DFT results

When the (1 1 2) surface of Pt2MnAl (I4/mmm) is calculated with DFT-r2SCAN, the vacuum work function is 4.77 eV.

When C4S2F12 (P21/c) is calculated with r²SCAN+rVV10, the crystallographic density Dx is 2.57 g/cc, the decomposition energy (negative if stable) is 297 meV atom⁻¹ and the E_coh is 4.05 eV atom⁻¹.

We ran DFT-r2SCAN on MgCd7O8 (P3m1) and found that its crystallographic density Dx is 6.24 g/cc, its decomposition energy (negative if stable) is 88 meV atom⁻¹ and its E_coh is 3.36 eV atom⁻¹.

We ran r²SCAN+rVV10 on the (110) surface of Sr2ThO4 (Pbam) and found that its surface energy γ is 1.15 J/m2.

We ran DFT-r2SCAN on Ba2AgAl7 (P-4m2) and found that its crystallographic density Dx is 4.02 g/cc, its decomposition energy (negative if stable) is 20 meV atom⁻¹, its E_coh is 3.48 eV atom⁻¹ and its DOS at the Fermi level is 0.35 per eV per atom.

When the (1 1 2) surface of PrMg6Si2 (P4/mmm) is calculated with RPBE (remark: on (112), N next to Mg and Pr, H to Pr and Si), the RPBE activation energy for NH3 dissociation from the gas phase is 0.60 eV, the activation barrier Ea for NH3(ads) dissociation calculated with the RPBE functional is 1.22 eV and the RPBE energy of the NH3 dissociation transition state relative to the gas-phase molecule and clean surface is 0.6 eV.

When the (0001) surface of FeCo3Ni3 (R3) (slab: large) is calculated with DFT-r2SCAN, the DFT-r2SCAN adsorption energy of atomic fluorine is -0.786 eV.

When chalcopyrite BeSnAs2 (I-42d) is calculated with r²SCAN with spin-orbit coupling, the valley splitting at the valence band maximum (r2SCAN) is 0.000 meV.

We ran DFT-r2SCAN on the (10-10) surface of NdCo4Ga (P6/mmm) and found that its surface energy γ is 1.58 J/m2.

When a N_i center in CsK2Au3Sb2 (R-3m) is calculated with r²SCAN+rVV10, against HSE06's band edges, the donor transition level below the conduction band minimum is 1.02 eV, the acceptor charge transition level referenced to the VBM is 0.82 eV and the energy separation between the deepest defect level and the nearest band edge is 0.52 eV.

We ran the study of a defect (r²SCAN, against HSE06's band edges) on a Ge_N center in Mg8ZnN6 (P63/mcm) and found that its defect formation energy E_f (EF at midgap, most favorable chemical potentials) is 4.50 eV.

When Al10Ge2O19 (Pm) is calculated with DD-r²SCANH with spin-orbit coupling, the calculated band-gap energy is 6.57 eV.

We ran DFT-r2SCAN on Y2Ni3 (Cmce) and found that its average volume per atom is 17.3 Å³ per atom.

We ran DFT-r2SCAN on La23CoAl72 (P-6m2) (spin polarisation off) and found that its average volume per atom is 22.1 Å³ per atom.

When Sr4Cu2O7 (C2/m) is calculated with r²SCAN+U, the crystallographic density Dx is 5.41 g/cc, the decomposition energy (negative if stable) is 6 meV atom⁻¹ and the DOS at the Fermi level is 0.09 per eV per atom.

When the (100) surface of Ra3Nb4O13 (C2/c) is calculated with DFT-r2SCAN, the electron affinity at the semilocal level is 1.48 eV and the ionization potential (semilocal DFT) is 6.05 eV.

When the (101) surface of Ca2Pd2Sb (C2/c) is calculated with RPBE, the energy of adsorption of OH (GGA-RPBE) is -1.20 eV.

We ran r²SCAN+rVV10 on In5Bi2Sb (Fmmm) (no spin) and found that its formation energy is 0.03 eV atom⁻¹.

When Ta9VO25 (I-4) is calculated with an optimally tuned hybrid (PBE-based), the tuned SR EXX fraction is 24.7 % and the spread of the WF selected for tuning is 1.18 Å².

We ran DFT-r2SCAN on Nb2MoGaC2 (P63/mmc) and found that its net magnetic moment μ is 0.00 μB per atom.

When the (1 0 0) surface of spinel TiS2 is calculated with DFT-r2SCAN, the ionization potential (IP) is 6.04 eV.

When RbAlI3 (P21/c) is calculated with r²SCAN+rVV10, the bulk modulus K is 10 GPa.

We ran DFT-HSE06 on Zn2GeSiN4 (P21) and found that its average volume per atom is 10.8 Å³ per atom.

When SrGaAlTe4 (P4/nbm) is calculated with r²SCAN+rVV10, the elastic shear modulus is 18 GPa and the modulus of elasticity is 44 GPa.

We ran DFT-r2SCAN on Dy2MnIr3 (P63/mmc) and found that its current spin polarisation (positive for majority spin) is 0.00 %, its minimum plasma frequency over all directions is 1.60 eV, its maximum directional plasma frequency ωp,max is 1.73 eV, its ρλ is 31.8 10⁻¹⁶ Ω m², its best-axis resistivity scaling figure of merit ρ0 × λ is 30.2 10⁻¹⁶ Ω m² and its product of bulk resistivity and mean free path along the least favourable axis is 35.6 10⁻¹⁶ Ω m².

We ran r²SCAN+rVV10 on ZnHfF6 (Fm-3m) and found that its formation energy is -3.53 eV atom⁻¹.

We ran DFT-r2SCAN on the (10-17) surface of Sc2SbTe (R-3m) and found that its vacuum work function is 3.79 eV.

When ZnInAlTe4 (I-4) is calculated with HSE06+D3, the calculated band-gap energy is 1.76 eV.

When RuSi26C27 (F-43m) is calculated with DFT-r2SCAN, the bulk modulus K is 226 GPa.

We ran r²SCAN+rVV10 on Cs4KBi4 (C2/m) and found that its mean E_vac for a set of vacancies is 0.91 eV.

When Sr3Ga2O6 (I4/mmm) is calculated with HSE06+D3, the calculated smallest direct band-gap energy Eg,dir is 3.76 eV, the calculated band gap in the presence of spin-orbit coupling is 3.03 eV, the crystallographic density Dx is 5.71 g/cc and the decomposition energy (negative if stable) is 7 meV atom⁻¹.

We ran DFT-HSE06 on Sr7CdMn4Sb4O24 (P1) and found that its formation energy is -2.16 eV atom⁻¹.